Within r²SCAN, Y11Co4In9 in Cmmm is found to have a formation energy of -0.50 eV/atom.
Within r²SCAN, Ba2Ag3Al4Ge in P-4m2 is found to have a mean Bader basin volume (Ba) of 26.4 Å³, a mean Bader basin volume (Ag) of 29.1 Å³, a mean Bader basin volume (Al) of 16.2 Å³ and a mean Bader basin volume (Ge) of 29.0 Å³.
Within r²SCAN, ZrTaAs in I4/mmm is found to have a mean Bader charge (Zr) of 1.36 e, a mean Bader charge (Ta) of 0.38 e and a mean Bader charge (As) of -1.74 e.
C17H11NO in Pc was studied in r²SCAN+rVV10 shifted to the HSE06 gap, where its refractive index at long wavelengths equals 2.07, its electronic permittivity equals 4.27, its refractive index at 589 nm equals 2.45, its birefringence at long wavelengths equals 0.874, its birefringence at 589 nm equals 1.623 and its onset of direct absorption at 1 per μm equals 2.40 eV.
K2Zr3OF12 in R-3m was studied in r²SCAN shifted to the HSE06 gap, where its onset of direct absorption at 1 per μm equals 7.66 eV, its calculated onset above band gap equals 0.01 eV, its onset of direct absorption at 10 per μm equals 7.66 eV, its direct absorption at 589 nm equals 0.00 per μm and its efficiency of an ideal solar cell 0.5 μm thick by direct absorption equals 0.0 %.
Sr2NdCu2NbO8 in I4/mcm was studied in r²SCAN+U, where its field gradient Vzz (Sr) equals 1.56 ×10²¹ V/m², its field gradient's asymmetry (Sr) equals 0.31, its quadrupole coupling size (Sr) equals 11.5 MHz, its highest NQR line (Sr) equals 1.91 MHz, its field gradient Vzz (Cu) equals -12.5 ×10²¹ V/m² and its field gradient's asymmetry (Cu) equals 0.00.
Hf3Ti2Al in Cmmm was studied in r²SCAN, where its magnetic moment equals 0.00 μB/atom.
(H3O)I·2H2O in Cc was studied in r²SCAN+rVV10, where its electron mass (along b) equals 0.34 m_e, its electron mass (at 2° from c) equals 0.35 m_e and its electron mass (at 2° from the normal to the bc plane) equals 0.37 m_e.
Within r²SCAN, AgCuGa2Se4 in I-4 is found to have a field gradient Vzz (Ag) of 1.71 ×10²¹ V/m², a field gradient's asymmetry (Ag) of 0.00, a field gradient Vzz (Cu) of 1.86 ×10²¹ V/m², a field gradient's asymmetry (Cu) of 0.00, a quadrupole coupling size (Cu) of 9.89 MHz and a highest NQR line (Cu) of 4.94 MHz.
Within r²SCAN with spin–orbit coupling, C14H24FeKN8 in I4/m is found to have an orbital moments (spins along c, Fe) of 0.034 μB and an orbital moments (spins along [140], Fe) of 0.036 μB.
PdPt3B2 in Pm was studied in r²SCAN, where its volume equals 13.0 Å³/atom.
Within r²SCAN, CaSc4Ni5 in P4/mmm is found to have a formation energy of -0.37 eV/atom.
Ca2Au3InGa4 in P-4m2 was studied in r²SCAN (remark: metallic, and in good metals electrons carry most of the heat), where its bulk over shear modulus equals 3.27, its longitudinal sound speed equals 3.60 km/s, its transverse sound speed equals 1.68 km/s, its mean sound speed equals 1.89 km/s, its Debye temperature equals 205 K and its minimum lattice thermal conductivity equals 0.51 W/(m K).
Rh12Ir3Cu in P4/mmm was studied in r²SCAN, where its formation energy equals 0.01 eV/atom.
Within r²SCAN, Cs4OsO4 in I4/m is found to have an electrons per atom (filled shells, Cs 5p) of 5.9, a band centre from the valence band top (filled shells, Cs 5p) of -9.54 eV, an electrons per atom (filled shells, Os 5d) of 5.7, a band centre from the valence band top (filled shells, Os 5d) of -3.50 eV, an electrons per atom (filled shells, O 2p) of 5.1 and a band centre from the valence band top (filled shells, O 2p) of -3.37 eV.
BaSc2S3 in P-3m1 was studied in r²SCAN, where its daylight through a 10 nm film equals 86 %, its width of hyperbolic range equals 0.00 eV and its mean interband ε2 from 800 to 2500 nm equals 9.1.
Na2AgBiBr6 in R3 was studied in r²SCAN+rVV10, where its field gradient Vzz (Ag) equals 0.42 ×10²¹ V/m², its field gradient's asymmetry (Ag) equals 0.00, its field gradient Vzz (Bi) equals 0.70 ×10²¹ V/m², its field gradient's asymmetry (Bi) equals 0.00, its quadrupole coupling size (Bi) equals 7.13 MHz and its highest NQR line (Bi) equals 1.19 MHz.
TiTaNi in Fmmm was studied in r²SCAN, where its interband ε2 (3 eV) equals 17 and its interband ε2 (5 eV) equals 9.8.
Within r²SCAN+U, Rb3CdNp2O9 in P3m1 is found to have a volume of 15.8 Å³/atom.
Within r²SCAN, ScMgIr2Ga2 in P-3m1 is found to have a colour CIELAB (L*) of 79, a colour CIELAB (a*) of 0.00, a colour CIELAB (b*) of 7 and a colour CIELAB (C*) of 7.
NiGaS2 in R3m was studied in r²SCAN, where its interband ε2 (3 eV) equals 6.1 and its interband ε2 (5 eV) equals 5.4.
Y2ScAuC in P4/mmm was studied in r²SCAN, where its magnetic moment equals 0.06 μB/atom.
FeNiPdPt in I-4m2 was studied in r²SCAN, where its sizes of spin moments (with spin-orbit coupling, Fe) equals 3.40 μB, its sizes of spin moments (with spin-orbit coupling, Ni) equals 0.87 μB, its sizes of spin moments (with spin-orbit coupling, Pd) equals 0.36 μB, its sizes of spin moments (with spin-orbit coupling, Pt) equals 0.43 μB and its net spin moment (with spin-orbit coupling) equals 4.85 μB per formula unit.
MgZr3PdPt2In2 in Amm2 was studied in r²SCAN, where its colour CIELAB (L*) equals 80, its colour CIELAB (a*) equals 0.00, its colour CIELAB (b*) equals 6 and its colour CIELAB (C*) equals 6.
LaMgIrSi2 in I-4m2 was studied in r²SCAN, where its states at Fermi level with spin-orbit coupling equals 0.45 per eV per atom and its cohesive energy with spin-orbit coupling equals 5.02 eV/atom.
Within r²SCAN+rVV10, lanthanum diantimonide in Cmce is found to have an electrons per atom (filled shells, Sb 5p) of 3.4 and a band centre from the Fermi level (filled shells, Sb 5p) of -2.17 eV.
Within r²SCAN, Sn-119 Mossbauer data on PdSnAs2 in C2/m is found to have an isomer shift against CaSnO3 or SnO2 (Sn) of 2.55 mm/s, a quadrupole splitting (Sn) of -1.72 mm/s, a field gradient Vzz (Sn) of 20.2 ×10²¹ V/m² and a field gradient's asymmetry (Sn) of 0.40.
Within r²SCAN+rVV10, Sr4RhBr3 in P2/c is found to have an electrons per atom (filled shells, Rh 4d) of 9.1, a band centre from the Fermi level (filled shells, Rh 4d) of -1.96 eV, an electrons per atom (filled shells, Br 4p) of 5.7 and a band centre from the Fermi level (filled shells, Br 4p) of -6.20 eV.
BaOsO5 in Imm2 was studied in r²SCAN, where its mean Bader charge (Ba) equals 1.72 e, its mean Bader charge (Os) equals 2.91 e and its mean Bader charge (O) equals -0.93 e.
Within r²SCAN+U, CsCaTiF6 in C2/m is found to have an electron density of states mass of 16 m_e, an effective density of conduction states at 300 K of 1.6e+21 per cm³, a distance to the next conduction band of its spin of 0.00 eV, a distance to the conduction bottom of the other spin of 0.60 eV, a hole mass of 35 m_e and a hole density of states mass of 13 m_e.
Within r²SCAN, Ti2Ru3Ge in Cmmm is found to have a states at the Fermi level per eV per atom of its element (Ti 3d) of 0.19, a states at the Fermi level per eV per atom of its element (Ru 4d) of 0.049, a states at the Fermi level per eV per atom of its element (Ge 4s) of 0.005 and a states at the Fermi level per eV per atom of its element (Ge 4p) of 0.019.
MgAg2Sb in P4/mmm was studied in r²SCAN, where its absorption of a small sphere in water (400 to 700 nm) equals 12 μm²/μm³ and its absorption of a small sphere in water (700 to 1350 nm) equals 6.8 μm²/μm³.